First-principles data

At the r2SCANh level, Bi$_{24}$ScGa$_{7}$O$_{48}$ (Cm) shows an E$_{form}$ of -1.4 eV per atom.